DFT results

## gamma-copper(I) chloride, +3% [110] uniaxial strain
GFN1-xTB (tight binding) results
softest optical mode frequency at q = 0 (negative if unstable): 210.2 1/cm

## gallium antimonide [I-4m2], -0.75% [110] uniaxial strain
PBEsol results
softest optical mode frequency at q = 0 (negative if unstable): 53.96 1/cm

## W2MoReS8 [Imm2]
GFN1-xTB (tight binding) results
remark: doubtful: it relaxed to a cell whose proportions differ from the given one's by over 8%
softest optical mode frequency at q = 0 (negative if unstable): 20.37 1/cm

## 2H-SiC [P63mc], -0.75% biaxial strain in the (0001) plane
r²SCAN results
softest optical mode frequency at q = 0 (negative if unstable): 271.3 1/cm